Simulation summary

According to DFT-HSE06, CoMoPoO6 [No. 18] has a max. abs. magnetic moment per Co atom (within atomic spheres) of 2.62 Bohr magnetons.

At the DFT-HSE06 level, PaSe2S [No. 11] shows a max. abs. magnetic moment per Pa atom (within atomic spheres) of 0.19 Bohr magnetons.

At the DFT-HSE06 level, Y2ZnRhO6 [No. 14] shows a max. abs. magnetic moment per Rh atom (within atomic spheres) of 0.58 Bohr magnetons.

According to DFT-HSE06, SrMg2CoH8 [No. 164] has a max. abs. magnetic moment per Co atom (within atomic spheres) of 0.73 Bohr magnetons.